Calculated properties

DFT (PBE) gives H in a dilute W–Ru alloy (20 ppm Ru) at 300 °C an Eb of the trap of 0.311 eV. rev-vdW-DF2 predicts that SrCd2Br6 in Pbcn has a magnetic moment per atom of 0.0 Bohr magnetons per atom. r2SCAN meta-GGA gives the (0001) surface of NaZr3P4 in R-3m an E_surf of 0.7 J/m2. diode avalanche simulation with ionisation coefficients from HSE06-matched PBE bands and PBE phonons gives 1.22 µm of AlGaAs2, doped to 1e15 cm⁻³ a VBR of 46.1 V. r2SCAN meta-GGA predicts that thorium nitride chloride in P4/nmm has a mean atomic volume of 20 Å³ per atom. r²SCAN+rVV10 predicts that a (102)-oriented CaAcTeI3 surface in P21/m has an E_surf of 0.2 J/m2. r2SCAN meta-GGA gives Sc2O2Te in P-3m1 a mean atomic volume of 16 Å³ per atom. PET-MAD, on structures that it relaxed and DFT didn't predicts that a (101)-oriented TiMoRu2As2 surface in P21/m (remark: on (101), nearest to Ti) has a MLIP energy of adjacent coadsorbed N2 fragments (MLIP-relaxed structures) of -1.80 eV. HSE06+D3 predicts that GaAlN2 in R3m has a magnetic moment per atom of 0.0 Bohr magnetons per atom. HSE06, with the vacuum from r²SCAN+rVV10 predicts that a (001)-oriented cadmium thiogallate surface in P-4m2 has a HSE06 ionization potential of 6.98 eV and a HSE06 electron affinity of the most stable surface of 5.21 eV. HSE06+D3 predicts that PbMgI4 in C2/m has a mean atomic volume of 37 Å³ per atom. r2SCAN meta-GGA gives LaCuGa3 in I4mm a density of 7.17 g/cm³, a decomposition energy ΔEd (compound minus competing phases) of -33 meV atom⁻¹, a cohesive energy Ec of 3.88 eV atom⁻¹ and a Fermi-level density of states of 0.31 per eV per atom. r2SCAN meta-GGA predicts that B2 MnZn has a formation enthalpy of -0.1 eV atom⁻¹. PBE segregation energy in McLean's isotherm gives Cu_(1−x)Sn_x (x = 0.072%) with 200 nm crystallites and Σ5(310) grain boundaries a residual solute content in the grains of 0.015 at%. band alignment in G0W0 (on r²SCAN's bands) gives the (100) surface of Li2PbZnO4 in I-4 an IP (G0W0, most stable surface) of 8.73 eV and a G0W0 electron affinity of 5.90 eV. r²SCAN+rVV10 gives a neutral missing Cd atom in MgCdSiSe4 in I-4 a change in net magnetic moment per vacancy of 2 μ_B. r2SCAN meta-GGA predicts that SrTh3Au2 in P4/mmm has a theoretical bandgap energy of 0.0 eV. r2SCAN meta-GGA gives zircon-type lanthanum vanadate an area-averaged γ of the equilibrium crystal shape (ECS) of 0.65 J/m2, an area fraction of the dominant facet family in the Wulff shape of 69 %, an equilibrium crystal shape (ECS) flatness of 1, an elongation of the equilibrium crystal habit of 1.88, an equilibrium morphology sphericity of 0.83 and a formation energy of a 5-nanometer particle of -3.197 eV atom⁻¹. r2SCAN meta-GGA predicts that NiBe4Al in F-43m has a formation enthalpy of -0.3 eV atom⁻¹. r2SCAN meta-GGA predicts that HfZr2O3 in P-62m has a magnetic moment per atom of 0.0 Bohr magnetons per atom. HSE06+D3 gives Al4GeAs2I2 in C2221 a formation enthalpy of -0.4 eV atom⁻¹. HSE06 defect energies with mass action gives WS2 (dopant: Nb, doping density: 10^20.28/cm³, growth: 900 °C at anion share 0) (remark: in holes, at the solubility limit) a log10 doping limit (cm⁻³) of 19.17. r²SCAN+rVV10 gives Te5O12F6 in P-3 a density of 5.69 g/cm³, a decomposition energy ΔEd (compound minus competing phases) of 3 meV atom⁻¹ and a cohesive energy Ec of 3.64 eV atom⁻¹. r²SCAN+rVV10 gives BPSe2S2 in P1 a formation enthalpy of -0.2 eV atom⁻¹. PBEsol predicts that Si: silicon with 1 As and 2 Ga added, and 1 Si removed, structure 3bc4bc has an E − E_start of 0.07 eV. r²SCAN+rVV10 predicts that CaThAsI3 in P21/m has a formation enthalpy of -1.6 eV atom⁻¹. DFT (PBEsol) predicts that EuAlSiH in P3m1 has a PBEsol Eg of the non-f bands at the Hubbard-I valence of 0.0 eV. r²SCAN+rVV10 predicts that MnClF in R-3m has a layer exfoliation energy of 13.2 meV/Å^2. DFT (PBE) gives BaAu2 in P6/mmm a formation enthalpy of -0.8 eV atom⁻¹. DFT (PBE) predicts that Fe2CoNi in P4/mmm has a formation enthalpy of 0.0 eV atom⁻¹. r2SCAN meta-GGA gives NiCuAl4 in P4/mmm a magnetic moment per atom of 0.0 Bohr magnetons per atom. optB88-vdW gives BSe in R3m a density of 4.49 g/cm³.